Computed values

Within PET-OMAD-S (machine-learned potential), YScAuGa (space group P-43m) (+0.8% biaxial strain in the (001) plane) is found to have a strain energy E_s of 0.615 meV per atom and a mean biaxial stress (tension positive) of 0.604 GPa.
Ge2Sb2Se5 (space group Cm) (+1.6% biaxial strain in the (010) plane) was studied in optB88-vdW, where its strain energy E_s equals 3.021 meV per atom and its mean biaxial stress (tension positive) equals 1.003 GPa.
Ni3AgCu2Bi2 (space group #25) (uniaxially strained by -0.8% along [010]) was studied in SevenNet-0 (machine-learned potential) (remark: doubtful: it relaxed to a cell whose proportions differ from the given one's by over 8%), where its strain energy E_s equals 0.126 meV per atom and its uniaxial tensile stress (negative in compression) equals -0.299 GPa.
Within PBE+D3(BJ), AlSb (uniaxially strained by +1.6% along [110]) is found to have a strain energy E_s of 1.750 meV per atom and a uniaxial tensile stress (negative in compression) of 1.207 GPa.
Al4TeSeS2 (space group P3m1) (+0.5% biaxial strain in the (0001) plane) was studied in SevenNet-l3i5+D3(BJ) (machine-learned potential), where its strain energy E_s equals 0.375 meV per atom and its mean biaxial stress (tension positive) equals 0.478 GPa.
AlPO4 (space group #82) (biaxially strained by -1% in the (001) plane) was studied in PET-MAD-S 1.6 (machine-learned potential), where its strain energy E_s equals 0.410 meV per atom and its mean biaxial stress (tension positive) equals -0.388 GPa.
Ba3Ti2SnO9 (space group #123) ((100) biaxial strain, ε_∥ = +2.4%, ε_⊥ = 0) was studied in rigid-ion Morse (force field), where its strain energy E_s equals 15.84 meV per atom and its mean biaxial stress (tension positive) equals 7.479 GPa.
Within MACE-MPA-0 (machine-learned potential), Pb5S3Te2 (space group #166) ((0001) biaxial strain, ε_∥ = +1.6%, ε_⊥ = 0) is found to have a strain energy E_s of 4.508 meV per atom and a mean biaxial stress (tension positive) of 1.442 GPa.
Within PET-MAD-S 1.6 (machine-learned potential), a sheet of ZrTi2SnS8 (+2% biaxial strain in its plane) is found to have a strain energy E_s of 7.569 meV per atom and a mean in-plane 2D stress (positive = tensile) of 1.603 N/m.
Within rigid-ion Morse (force field), tausonite (SrTiO3) (uniaxial ε_[111] = +2.4%, ε_⊥ = 0) is found to have a strain energy E_s of 7.012 meV per atom and a uniaxial tensile stress (negative in compression) of 7.599 GPa.
Ti8Si5Ge3 (space group #10) (biaxially strained by +1.5% in the (001) plane) was studied in PBEsol (remark: doubtful), where its strain energy E_s equals 3.361 meV per atom.
Within PBE, HfZrGe2O8 (space group #3) (biaxially strained by +0.5% in the (100) plane) is found to have a strain energy E_s of 0.376 meV per atom and a mean biaxial stress (tension positive) of 0.919 GPa.
HgZn3S4 (space group #115) (biaxially strained by -2.4% in the (001) plane) was studied in Stillinger-Weber (force field), where its strain energy E_s equals 5.727 meV per atom and its mean biaxial stress (tension positive) equals -1.737 GPa.
Within Stillinger-Weber (force field), an isolated sheet of WMo3S8 (uniaxial strain of +3% parallel to the shortest primitive vector) is found to have a strain energy E_s of 7.799 meV per atom and a uniaxial stress (tension positive) of 2.900 N/m.
Within LDA, Al2AsSb (space group #160) (biaxially strained by +2.4% in the (10-10) plane) is found to have a strain energy E_s of 11.40 meV per atom and a mean biaxial stress (tension positive) of 2.931 GPa.
Within LDA, MgZnO2 (space group #156) (+4.5% shear deformation between [1-100] and [11-20]) is found to have a strain energy E_s of 3.240 meV per atom and a tangential stress of 1.982 GPa.
AlCl3 (space group #12) (uniaxially strained by -0.5% along [010]) was studied in PBE+D3(BJ), where its strain energy E_s equals 0.142 meV per atom and its uniaxial tensile stress (negative in compression) equals -0.343 GPa.
Within PBE, YSc3In3N7 (space group #107) (+3.6% shear deformation between [110] and [001]) is found to have a strain energy E_s of 6.510 meV per atom and a tangential stress of 4.574 GPa.
rock-salt TiN (space group Fm-3m) (+2% biaxial strain in the (001) plane) was studied in GFN1-xTB (tight binding), where its strain energy E_s equals 9.190 meV per atom and its mean biaxial stress (tension positive) equals 7.076 GPa.
Within PET-OMAD-S (machine-learned potential), ZrAg5Sn2 (space group #25) (biaxially strained by -1% in the (100) plane) (remark: doubtful: it relaxed to a cell whose proportions differ from the given one's by over 8%) is found to have a strain energy E_s of 1.551 meV per atom and a mean biaxial stress (tension positive) of -1.371 GPa.
An isolated sheet of WSSe (biaxially strained in plane by +1%) was studied in PET-OMat-S+D3(BJ) (machine-learned potential), where its strain energy E_s equals 2.947 meV per atom and its mean in-plane 2D stress (positive = tensile) equals 1.539 N/m.
Within MACE-MPA-0 (machine-learned potential), MnFe2Pd3Ni6 (space group #6) (uniaxial ε_[001] = +1.5%, ε_⊥ = 0) is found to have a strain energy E_s of 2.408 meV per atom and a uniaxial tensile stress (negative in compression) of 4.023 GPa.
BaCaRuO4 (space group I4mm) (-3% biaxial strain in the (001) plane, other dimensions held) was studied in CHGNet 0.3.0 (machine-learned potential), where its strain energy E_s equals 18.03 meV per atom and its mean biaxial stress (tension positive) equals -7.483 GPa.
TiNi (space group #129) (biaxially strained by +3% in the (001) plane) was studied in r²SCAN (remark: doubtful: it includes the strain energy of another functional's geometry), where its strain energy E_s equals 7.528 meV per atom.